r2SCAN+rVV10 predicts that an Ir(111) [Fm-3m]/Sb2Te3(0001) [R-3m] stack has a shortest film–substrate distance of 2.56 angstrom and a potential step due to the interface dipole of 1.03 eV.
r2SCAN with HSE06 band edges gives YSb on GaAs(110) (remark: this method failed a lab check: a barrier's change between two contacts on one III–V crystal; this method failed a lab check: a barrier's change between two nitrides or other such compounds on Si or Ge) an n-type barrier height of 0.710 eV and a p-type barrier height of 0.515 eV.
r2SCAN+rVV10 with HSE06 band edges predicts that R-3m KLaO2(10-14) on Pm-3m SrTiO3(110) has a ΔE_v (KLaO2 relative to SrTiO3) of 1.46 eV and a ΔE_c (KLaO2 relative to SrTiO3) of 3.25 eV.
r2SCAN+D4 gives rhombohedral Bi2SeS2(0001) surface in R-3m, no. 166 an IP of 6.44 eV.